We ran DFT (r2SCAN) on a monoclinic Sr8Mn2FeN8(201) slab (space group C2/m) and found that its surface formation energy is 0.71 J/m2.
We ran DFT (r2SCAN) on the (100) surface of Sc3Ag4Al4 (space group Immm) and found that its surface formation energy is 1.32 J/m2.